Task: estimate the LDA result for rhombohedral hafnium zirconium sulfide (HfZr3S8) (R-3m, no. 166) (remark: doubtful: it includes the strain energy of another functional's geometry).
Answer: HfS2–ZrS2 mixing energy (R-3m endmembers as reference) 0.558 meV per atom